DFT results

At the r²SCAN level, Mg3SbN [Pm-3m] shows a formation enthalpy of -0.76 eV/atom.